DFT results

With r²SCAN+rVV10, we obtain for the reaction F* + H* → HF(g) (recombinative desorption) at two top atoms that face each other across a trough (Ge-F and Ge-H) on otherwise H-terminated Si(110) (1.25 nm² cell) a transition-state interatomic distance of the F–H bond made in the reaction of 0.95 Å, a R(Ge-H) in the transition-state geometry, bond broken of 2.35 Å, a R(Ge-F) in the transition-state geometry, bond broken of 2.94 Å and a lower limit of the transition-state imaginary frequency of 98 1/cm.